Calculated properties

## PZO (PbZrO3) (R-3c, rhombohedral)
v2-sregTM results
calculated smallest valence-to-conduction band gap at the same k-point: 2.855 eV

## In1 Ni1 Sr1 (Pnma, orthorhombic)
TM results
density of states N(E) averaged over approximately EF ± 0.4 eV: 0.669 states/eV per atom